Calculated properties

compound  space group  system  theory  remark  in-plane Cauchy stress (σ1 + σ2)/2 under 10% biaxial strain [GPa]  in-plane Cauchy stress (σ1 + σ2)/2 under 12% biaxial strain [GPa]  in-plane Cauchy stress (σ1 + σ2)/2 under 14% biaxial strain [GPa]  in-plane Cauchy stress (σ1 + σ2)/2 under 16% biaxial strain [GPa]  in-plane Cauchy stress (σ1 + σ2)/2 under 18% biaxial strain [GPa]
WSi₂ (tungsten disilicide)  I4/mmm  C11b-type, under equal biaxial tensile strains in (110), zero stress normal to the plane  RPBE  past the first instability in r2SCAN  30.1  31.9  32.7  32.7  31.0